Calculated properties

compound; space group; theory; remark; result
RbCa2Au4; Immm; r2SCAN; -; magnetic moment 0.00 Bohr magnetons per atom
LiB3N; P21/c; HSE06; -; calculated min. direct gap 1.45 eV
Y4Be3O9; R3; HSE06; -; calculated band gap E_g 5.79 eV
Zn4Se3Cl2; I-4m2; r²SCAN+rVV10; -; V/N 22.9 Å3/atom
monocalcium aluminate (130); Cmcm; r2SCAN; on (130), C next to Al, H to Al and O; "r2SCAN CH4(g) dissociative chemisorption barrier 0.91 eV; r2SCAN activation energy for dissociation of adsorbed CH4 1.05 eV; E_TS(CH4 dissociation, r²SCAN) 0.91 eV"
1H-CaAlSi; -; r2SCAN; -; "G-modulus 43 GPa; E-modulus 105 GPa"
KLiTa2W16Se6S30; P-3m1; r²SCAN+rVV10; -; "percentage of total facet area from the dominant form in the equilibrium morphology 65 %; elongation ratio of the Wulff shape 1"
niobium dioxide bromide; Pnma; r²SCAN+D4; -; "mass density 4.33 g/cm3; E_compound − E_competing phases 21 meV per atom"